First-principles data

Within r2SCAN+SOC, the (1 1 0) face of tetragonal Nb₄N₅ [No. 87] (4.8 Å film) is found to have a density of states within about 0.2 eV of the Fermi level of 0.327 states/eV per atom.

Within AM05, a neutral palladium vacancy defect (4-fold site) in tetragonal Sr₂PtPd₃Ga₄ [No. 115] (30-atom cell, from the pure elements) (remark: doubtful: it includes the strain energy of another functional's geometry) is found to have a formation energy of 1.18 eV.

Nickel replacing copper (site 3 of 3) in triclinic Cu₅Si₂S₇ [No. 1] (1 in 10) was studied in DFT-r2SCAN, where its lattice constant a equals 5.255 Å, its lattice constant b equals 6.326 Å, its lattice constant c equals 8.160 Å, its mean distance from the doped site to its 4 nearest neighbours equals 2.265 Å and its change in volume per atom equals -0.108 %.

Within DFT-PBEsol, the (0 1 0) face of monoclinic BaAuSbSe₃ [No. 11] (4.1 Å film) is found to have a theoretical smallest direct gap of 0.247 eV.

tetragonal ordered Ta₀.₇₅Nb₀.₂₅Zn [No. 107] was studied in DFT-HSE06, where its volume equals 17.0 Å³ per atom.

A neutral sulfur vacancy defect (site 4 of 7) in monoclinic Pt₃SnSeS₇ [No. 8] (24-atom cell) was studied in M08-HX, where its theoretical widest gap near the Fermi level equals 2.062 eV and its theoretical gap between filled and empty levels equals 2.062 eV.

Within DFT-r2SCAN, the (110) surface of TaTe2Br2 [C2/m] (11.1 Å film) (remark: doubtful: it includes the strain energy of another functional's geometry) is found to have a surface energy of -0.02 J/m².

Within DFT-PBEsol, orthorhombic Zr₃Ti₂NbSn₂Pb [No. 38] is found to have a formation energy of -0.35 eV per atom.

Within DFT-PBEsol, monoclinic Mg₂CdO₃ [No. 15] is found to have a bulk modulus of 151 GPa.

The (1 0 0) face of tetragonal CaAg₃In [No. 107] (10.3 Å film) was studied in N12 (remark: doubtful: it includes the strain energy of another functional's geometry), where its surface energy equals 0.71 J/m².

Within DFT (LDA), the (1 0 0) face of tetragonal UCoAs₂ [No. 129] (7.8 Å film) is found to have a net magnetic moment of 0.35 μB per atom.

Lead replacing gallium (2-fold site) in tetragonal FeGa₃ [No. 136] (8.33% Pb) was studied in SOGGA, where its net spin moment of the cell equals 0.937 μB and its largest spin moment on one atom equals 0.356 μB.